Formula; Space group; Functional; Result
orthorhombic CsCuTiSeS2; Cmc21; r2SCAN+rVV10; computed minimum direct band gap 0.43 eV
rhombohedral TlGaF6; R-3; r2SCAN+rVV10; "electron DOS mass 0.56 m₀; m*_DOS,h 10.46 m₀; smallest principal value of the conduction-band effective mass tensor 0.53 m₀; electron effective mass in the heaviest direction 0.60 m₀; magnitude of the exchange splitting of the conduction band edge 0.00 eV; minimum splitting between the top two valence bands near the VBM 0.04 eV"